TiN in Fm-3m, I trapped at a vacancy of N; DFT-r2SCAN (remark: not checked against measurements; the small cell strains the interstitial, raising its energy; the small cell strains the trapped impurity, raising its energy); log10 of the vacancy concentration per host atom required to trap 50% of the I at 100 °C: -87.2; log10 of the vacancy concentration per host atom required to trap 50% of the I at 400 °C: -48.0; log10 of the vacancy concentration per host atom required to trap 50% of the I at 800 °C: -29.8